Task: estimate the r²SCAN result for an O atom (bonded to 4 Ga; 3.12 Å from the defect) at interstitial H (charge +1; as a hydroxyl; nearest metals Ga at 2.4 Å, Ga at 2.5 Å, Ga at 2.6 Å, Ga at 2.6 Å and In at 2.7 Å) in non-crystalline In–Ga–Zn oxide with [In]:[Ga]:[Zn] = 1:4:1 (remark: such values missed their lab check; a learned potential made the glass).
Answer: ¹⁷O quadrupole coupling constant (C_Q) -2.29 MHz and quadrupolar asymmetry parameter η_Q 0.45

Task: estimate the PBE0-D3(BJ) result for the gas-phase reaction Mg(acac)2(NHMe2) → Mg(acac)2 + HNMe2 (acac: acetylacetonato) (remark: not checked against measurements).
Answer: bond dissociation enthalpy (BDE) at 298 K 64.2 kJ/mol and entropy of reaction, ΔS_rxn (T = 298 K, P = 1 bar) 149 J/(mol K)

Q: What does RPBE give for an iron-for-ruthenium substitution (FeRu) in B2 ruthenium aluminide in Pm-3m, #221 (remark: not checked against measurements)?
A: The diagonal component of the isotropic elastic dipole tensor, P_11 = P_22 = P_33 (positive for lattice expansion) is -0.5 eV.

Task: estimate the r²SCAN result for a Zn atom (bonded to 4 O; 3.54 Å from the defect) at an O vacancy (charge +2; the missing O was bonded to 2 In, 1 Ga and 1 Zn; nearest metals In at 1.9 Å, Zn at 2.0 Å, Ga at 2.4 Å, In at 2.6 Å and Zn at 3.2 Å) in non-crystalline In–Ga–Zn oxide with [In]:[Ga]:[Zn] = 1:1:4 (remark: not checked against measurements; a learned potential made the glass; without the cell's charged background, about 0.2 eV higher per unit of positive charge; with the core hole its sign may differ).
Answer: initial-state Zn 1s core-level binding energy shift relative to the Zn average in the defect-free film -0.04 eV and initial-state ΔBE(Zn 1s) vs. the same atom without the defect 0.01 eV

Q: What does LAK on r2SCAN geometries give for an O atom (bonded to 4 In at 2.10 to 2.29 Å) in non-crystalline In–Ga–Zn oxide with [In]:[Ga]:[Zn] = 3:1:2 (melt-quench model no. 1, without defects) (remark: such values missed their lab check; a learned potential made the glass)?
A: The ¹⁷O quadrupole coupling constant (C_Q) is 2.77 MHz.

Task: estimate the CCSD(T)//PBE0-D3(BJ) result for the gas-phase reaction CH3F → CH3 + F.
Answer: bond dissociation enthalpy (BDE) at 298 K 455.2 kJ/mol

Task: estimate the PBEsol ΔSCF on r2SCAN+rVV10 geometries result for an I atom (bonded to Hf, and to W of the surface; one of 2 alike) of intact adsorbed HfI4 on bare W(110) (coverage 0.88 per nm²) (remark: its lab check passed, but had no case like this; partly dissociated, with a bond stretched by over 18%).
Answer: I 3d5/2 XPS peak position on a Fermi-referenced binding-energy scale calibrated with one measured line 619.99 eV

Task: estimate the GGA-PBEsol result for polar orthorhombic (Pca21) ZrO2 with Yb on 6.25% of the cation sites and compensating vacancies on 1.56% of the O sites (stress-free, one quasi-random Zr30Yb2O63 cell) (remark: not checked against measurements).
Answer: average high-frequency dielectric constant ε_∞ 5.42

Task: estimate the LAK + Landauer transport result for substitutional Ni on the Si site at the (112)[1-10] symmetric tilt grain boundary of C11b MoSi2 (1.22 at/nm² of solute) (remark: the same calculation in r2SCAN missed its lab check on pure metals' clean boundaries; may not be converged; sensitive to the cell, as the crystal has few channels).
Answer: added area-specific resistance vs. the undoped boundary 47.4 fΩ m², AR 63.8 fΩ m², mean electron reflection probability 88.1 % and Landauer conductance per unit area 0.01381 ×10¹⁵ S/m²

Task: estimate the harmonic transition-state theory on rev-vdW-DF2 result for the reaction AlH(acac)* → AlH* + acac* on Al/Rh-terminated RhAl(110) (acac: acetylacetonate) (remark: this method missed its lab check on barriers; the saddle has no imaginary mode on a rigid slab; DFT didn't follow the whole path).
Answer: log10 k_fwd (s⁻¹) at 200 °C -9.0, log10 k_fwd (s⁻¹) at 300 °C -5.5, log10 k_fwd (s⁻¹) at 400 °C -3.0 and log10(k_rev/s⁻¹) at 300 °C, per site at unit coverages 8.1

Q: What does r2SCAN on HSE06 geometries give for the oxygen–hydrogen complex (O_{i}–H_{i}) in IGZO in P2/m, #10 (Ga and Zn ordered in rows, charge 0, spin 1/2, about C1 symmetry, nucleus: Ga with 5 O at 1.84 to 2.17 Å, 3.58 Å from the atom with the most spin) (remark: this charge is never the stable one; the isotropic part lacks core polarization; in a test radical the isotropic part was over 25% off the all-electron value)?
A: The ⁶⁹Ga isotropic hyperfine coupling is -22.8 MHz and the b(⁶⁹Ga) (axial hf term, A∥ = a + 2b) is 2.27 MHz.

Q: What does one-shot HSE06 on r2SCAN+rVV10 orbitals and geometries give for a T-phase (P42/nmc) Hf0.5Zr0.5O2 (112) film with 3 layers of metal ions and vacuum on both sides (indices w.r.t. 3.6×3.6×5.2 Å cell, alt. Hf/Zr planes, clean, symmetry locked) (remark: not checked against measurements; keeps its phase only while its symmetry is held; the k-mesh can miss a band edge)?
A: The bulk-referenced electron affinity (average of the two surfaces) is 1.23 eV.

Q: What does HSE06 + Boltzmann transport with a constant mean free path give for inverse perovskite Sc3InN (r²SCAN geometry) (remark: not checked against measurements)?
A: The three-axis-averaged transverse orbital Δρ/ρ(0) at Bℓ = 100 T nm (ℓ the mean free path) is 0.14 %, the three-axis-averaged transverse orbital Δρ/ρ(0) at Bℓ = 1000 T nm (ℓ the mean free path) is 8.9 %, the longitudinal orbital MR (three-axis average, field × mean free path = 100 T nm) is 0.019 % and the longitudinal orbital MR (three-axis average, field × mean free path = 1000 T nm) is 0.76 %.

Task: estimate the HSE06 on r2SCAN+rVV10 geometries result for an unsupported w-AlN(11-20) film (P6_3mc, 5 cation layers) (clean slab) (remark: not checked against measurements; the k-mesh can miss a band edge).
Answer: E_vac − E_VBM averaged over both surfaces 6.34 eV, E_vac − E_CBM averaged over both faces 2.37 eV and calculated band gap (counting any surface states) 3.98 eV

Task: estimate the r2SCAN+rVV10 result for S-substitutional C in freestanding ML 1T-HfS2 (remark: one charge is never the lowest in HSE06 (negative U); such values missed their lab check).
Answer: E(−2/−1) - E_VBM 0.98 eV, E_CBM - E(−2/−1) 0.64 eV and ε(-1/-2) − E_vac -5.73 eV

Q: What does LAK + Landauer transport give for the body-centred cubic Mo(110) / melt-quenched Ta2N / body-centred cubic Mo(110) structure with a Ta2N thickness near 10 Å (lowest-energy of 3 small samples, layers listed bottom to top, close-packed rows parallel) (remark: the same calculation in r2SCAN missed its lab check on sharp joins of pure metals; a learned potential made the glass; the film has reacted with the leads)?
A: The AR is 3.51 fΩ m², the mean electron reflection probability is 79.7 % and the Landauer conductance per unit area is 0.2268 ×10¹⁵ S/m².

Q: What does HSE give for an O vacancy with added H near the interface of amorphous Al2O3 on amorphous SiO2 (1.2 Å into the amorphous Al2O3 from interface 1) (remark: one site in one model; not checked against measurements)?
A: The E_b(H) referenced to H interstitial 2.1 Å inside a-Al2O3, bound > 0, E_F = E_C of a-Al2O3 is 0.70 eV.

Q: What does RPBE//rev-vdW-DF2 give for the reaction SiBr3I* → SiBr3* + I* on Si-terminated ZrSi2(021) (axes c < a < b) (remark: not checked against measurements)?
A: The surface reaction energy ΔE, each adsorbate in its own cell is -1.30 eV.

Task: estimate the ωB97M-V//r2SCAN+rVV10 result for the reaction C2H5O* + H2 → EtOH + H* at a full inhibitor layer of ethanol (bound by EtOH + OH* → C2H5O* + H2O; 5.4 per nm²) on amorphous Al2O3 with 7.2 OH per nm² (1.11 nm² cell) (remark: r2SCAN+rVV10 missed its lab check on layers' densities and losses; one patch of a glass that a learned potential made; the reference surface relaxed to a lower form; the slab has a lower form).
Answer: activation barrier from the adsorbed state 1.67 eV, transition-state energy referenced to the reactants at infinite separation 1.57 eV, reaction energy with the products still adsorbed, referenced to the separated reactants 1.43 eV, net reaction energy with reactants and products at infinite separation 2.12 eV and E_des of the gaseous product 0.69 eV

Task: estimate the HSE06 on r2SCAN geometries result for an O atom (bonded to 4 In at 2.11 to 2.36 Å) in amorphous In-Ga-Zn oxide (In:Ga:Zn = 3:1:1) (defect-free, quenched sample 1) (remark: such values missed their lab check; a learned potential made the glass).
Answer: ¹⁷O quadrupole coupling constant (C_Q) 3.13 MHz

Q: What does ωB97M-V//r2SCAN+rVV10 give for the reaction Sn* + WF6(g) → [1 W in Sn's place, with 2 F adsorbed]* + SnF4(g) at a top Sn atom (originally bonded to 5 O) on (110) face of rutile SnO2 without adsorbates (lateral cell area of 1.29 nm²) (remark: not checked against measurements; sensitive to the slab's thickness)?
A: The ΔE_rxn of the conversion is 0.90 eV.

Q: What does HSE06 (partly with r2SCAN force constants) + T-matrix and Boltzmann transport give for a fluorine-for-phosphorus substitution (FP) in zinc-blende aluminum phosphide (1E20 defects/cm3 of charge +2, F relaxes away from the ideal site, phonon scattering by carriers not included) (remark: the same calculation in r2SCAN missed its lab check on dopants that give free carriers)?
A: The mean rate of pure mass-difference scattering of phonons by defects at 1 THz is 0.0065 ns⁻¹, the mean rate of pure mass-difference scattering of phonons by defects at 1.5 THz is 0.035 ns⁻¹, the mean rate of pure mass-difference scattering of phonons by defects at 2 THz is 0.12 ns⁻¹, the mean rate of pure mass-difference scattering of phonons by defects at 3 THz is 0.84 ns⁻¹, the mean rate of pure mass-difference scattering of phonons by defects at 4 THz is 4.1 ns⁻¹ and the mean rate of pure mass-difference scattering of phonons by defects at 6 THz is 9.4 ns⁻¹.

Q: What does optB88-vdW//r2SCAN+rVV10 give for the reaction MoO2Cl2 → MoO2Cl* + Cl* on hydroxyl-covered wurtzite ZnO(0001) (bridging OH coverage 5.6 nm⁻²) (lateral cell area: 1.08 nm²) (remark: r2SCAN+rVV10 missed its lab check on barriers; a higher saddle may lie on the way; a lower path may exist; other bonds change too; the polar slab has an unscreened field)?
A: The transition-state energy referenced to the reactants at infinite separation is -3.13 eV.

Task: estimate the r2SCAN + Boltzmann transport with a constant relaxation time result for NaTl-type LiGa (r²SCAN geometry) (remark: this method missed its lab check on Hall coefficients for a constant mean free path; may not be converged).
Answer: ordinary R_H (295 K, B → 0) 109 ×10⁻¹⁰ m³/C